First-principles data

An O atom (bonded to 2 In and 2 Ga; 3.42 Å from the defect) at interstitial H (charge +1; as a hydroxyl; nearest metals In at 2.4 Å, Ga at 2.4 Å, Ga at 2.5 Å, In at 2.6 Å and In at 3.8 Å) in amorphous In-Ga oxide (In:Ga = 1:1) was studied in LAK on r2SCAN geometries (remark: such values missed their lab check; a learned potential made the glass), where its C_Q (e²qQ/h) of ¹⁷O equals 3.10 MHz. An O atom (bonded to 4 In at 2.06 to 2.31 Å) in amorphous In2O3 (quenched, defect-free, sample ID 6) was studied in HSE06 on r2SCAN geometries (remark: such values missed their lab check; a learned potential made the glass), where its C_Q (e²qQ/h) of ¹⁷O equals 3.64 MHz. Within LAK on r2SCAN geometries, an O atom (bonded to 1 In and 3 Zn; 3.93 Å from the defect) at an O vacancy (charge +2; the missing O was bonded to 1 In, 1 Ga and 2 Zn; nearest metals Ga at 2.1 Å, Zn at 2.4 Å, In at 2.6 Å, Zn at 2.8 Å and In at 3.1 Å) in amorphous 2:1:2 indium-gallium-zinc oxide (remark: such values missed their lab check; a learned potential made the glass; includes a lasting rearrangement of the glass) is found to have a C_Q (e²qQ/h) of ¹⁷O of -1.72 MHz. An O atom (bonded to 3 Ga; 3.45 Å from the defect) at an O vacancy (charge +2; the missing O was bonded to 2 Ga and 1 Zn; nearest metals Ga at 1.8 Å, Zn at 2.3 Å, Ga at 2.4 Å, Ga at 3.1 Å and Ga at 3.1 Å) in a-GaZnO (Ga:Zn = 2:1) was studied in HSE06 on r2SCAN geometries (remark: such values missed their lab check; a learned potential made the glass), where its C_Q (e²qQ/h) of ¹⁷O equals 5.75 MHz. Within LAK on r2SCAN geometries, an O atom (bonded to 1 Ga and 2 Zn; to 1 Ga and 3 Zn without the defect; 3.71 Å from the defect) at an O vacancy (charge +2; the missing O was bonded to 3 Zn; nearest metals Zn at 1.8 Å, Zn at 1.9 Å, Ga at 3.0 Å, Ga at 3.1 Å and Ga at 3.2 Å) in a-GaZnO (Ga:Zn = 1:2) (remark: such values missed their lab check; a learned potential made the glass; includes a lasting rearrangement of the glass; the sign means little, as η is near 1) is found to have a C_Q (e²qQ/h) of ¹⁷O of -3.19 MHz. Within HSE06 on r2SCAN geometries, an O atom (bonded to 4 Zn; to 1 In and 4 Zn without the defect; 2.63 Å from the defect) at an O vacancy holding one H (charge -1; as H on metal; the missing O was bonded to 3 Zn; nearest metals Zn at 1.7 Å, Zn at 1.7 Å, Zn at 2.8 Å, Zn at 3.1 Å and In at 3.1 Å) in amorphous In-Zn oxide (In:Zn = 1:2) (remark: such values missed their lab check; a learned potential made the glass; it may ionize in a larger cell; metals trap two of the electrons, and in HSE06 such forms are almost never as stable as charge +1; includes a lasting rearrangement of the glass; the sign means little, as η is near 1) is found to have a C_Q (e²qQ/h) of ¹⁷O of -2.11 MHz. Within HSE06 on r2SCAN geometries, an O atom (bonded to 4 Zn at 1.91 to 2.08 Å) in a-GaZnO (Ga:Zn = 1:5) (quenched, defect-free, sample ID 7) (remark: such values missed their lab check; a learned potential made the glass) is found to have a C_Q (e²qQ/h) of ¹⁷O of -1.68 MHz. An O atom (bonded to 3 In and 1 Zn; 2.95 Å from the defect) at an O vacancy holding one H (charge +1; as H on metal; the missing O was bonded to 1 In and 2 Ga; nearest metals Ga at 1.6 Å, In at 2.5 Å, Ga at 2.8 Å, Ga at 2.8 Å and In at 3.2 Å) in amorphous In-Ga-Zn oxide (In:Ga:Zn = 2:3:1) was studied in DFT-r2SCAN (remark: such values missed their lab check; a learned potential made the glass; includes a lasting rearrangement of the glass), where its C_Q (e²qQ/h) of ¹⁷O equals 2.61 MHz and its EFG asymmetry parameter η equals 0.60. Within LAK on r2SCAN geometries, an O atom (bonded to 3 Ga; 2.51 Å from the defect) at an O vacancy holding two H (charge +2; as one H on metal and a hydroxyl; the missing O was bonded to 1 In and 2 Ga; nearest metals Ga at 1.8 Å, Ga at 1.9 Å, In at 2.3 Å, Ga at 3.1 Å and Ga at 3.3 Å) in a-InGaO (In:Ga = 1:5) (remark: such values missed their lab check; a learned potential made the glass) is found to have a C_Q (e²qQ/h) of ¹⁷O of 3.43 MHz. Within LAK on r2SCAN geometries, an O atom (bonded to 2 In and 1 Ga; 3.36 Å from the defect) at interstitial H (charge -1; as a hydroxyl; nearest metals Ga at 2.3 Å, In at 2.6 Å, In at 2.8 Å, Ga at 3.0 Å and In at 3.3 Å) in a-InGaO (In:Ga = 3:1) (remark: such values missed their lab check; a learned potential made the glass; the structure isn't a minimum in HSE06; it may ionize in a larger cell; metals trap two of the electrons, and in HSE06 such forms are almost never as stable as charge +1; includes a lasting rearrangement of the glass) is found to have a C_Q (e²qQ/h) of ¹⁷O of 5.91 MHz. An O atom (bonded to 3 In and 1 Zn; 3.87 Å from the defect) at interstitial H (charge -1; as H on metal; nearest metals In at 1.8 Å, In at 2.1 Å, Zn at 3.0 Å, In at 3.1 Å and In at 3.4 Å) in amorphous 4:1:1 indium-gallium-zinc oxide was studied in HSE06 on r2SCAN geometries (remark: such values missed their lab check; a learned potential made the glass; usually not the lowest form at this charge), where its C_Q (e²qQ/h) of ¹⁷O equals 2.69 MHz. An O atom (bonded to 2 In and 1 Zn at 1.87 to 2.28 Å) in a-InZnO (In:Zn = 1:1) (quenched, defect-free, sample ID 6) was studied in HSE06 on r2SCAN geometries (remark: such values missed their lab check; a learned potential made the glass), where its C_Q (e²qQ/h) of ¹⁷O equals 4.52 MHz. Within DFT-r2SCAN, an O atom (bonded to 3 Ga at 1.88 to 1.96 Å) in amorphous In-Ga oxide (In:Ga = 1:2) (defect-free, quenched sample 3) (remark: such values missed their lab check; a learned potential made the glass) is found to have a C_Q (e²qQ/h) of ¹⁷O of 6.34 MHz and an EFG asymmetry parameter η of 0.31. Within DFT-r2SCAN, an O atom (bonded to 2 Ga and 2 Zn; 3.50 Å from the defect) at an O vacancy (charge 0; the missing O was bonded to 1 In, 1 Ga and 2 Zn; nearest metals In at 1.5 Å, Zn at 1.8 Å, Ga at 2.0 Å, Zn at 2.5 Å and Ga at 3.6 Å) in amorphous 1:3:2 indium-gallium-zinc oxide (remark: such values missed their lab check; a learned potential made the glass) is found to have a C_Q (e²qQ/h) of ¹⁷O of 1.77 MHz and an EFG asymmetry parameter η of 0.60. Within HSE06 on r2SCAN geometries, an O atom (bonded to 4 Zn; 3.29 Å from the defect) at an O vacancy (charge 0; the missing O was bonded to 1 Ga and 3 Zn; nearest metals Zn at 1.7 Å, Zn at 1.7 Å, Zn at 1.9 Å, Ga at 2.1 Å and Ga at 3.3 Å) in amorphous 1:3:6 indium-gallium-zinc oxide (remark: such values missed their lab check; a learned potential made the glass) is found to have a C_Q (e²qQ/h) of ¹⁷O of 3.43 MHz. An O atom (bonded to 2 Ga and 1 Zn; 2.58 Å from the defect) at an O vacancy holding two H (charge 0; as two H on metals; the missing O was bonded to 3 Ga; nearest metals Ga at 1.7 Å, Ga at 1.9 Å, Ga at 2.1 Å, Zn at 2.9 Å and Ga at 3.0 Å) in a-GaZnO (Ga:Zn = 5:1) was studied in HSE06 on r2SCAN geometries (remark: such values missed their lab check; a learned potential made the glass), where its C_Q (e²qQ/h) of ¹⁷O equals 4.88 MHz.